Cu5Pd7 (C2/m, no. 12) by MEAM (force field) → V/N 13.0 A^3/atom
GeTaTi (P-62m, no. 189) by DFT (r2SCAN) → V/N 16.3 A^3/atom
C2CdGeMo4 (Amm2, no. 38) by DFT-PBEsol → V/N 13.6 A^3/atom
Cu2MgS2SiTe2 (Fmm2, no. 42) by DFT (r2SCAN) → V/N 22.7 A^3/atom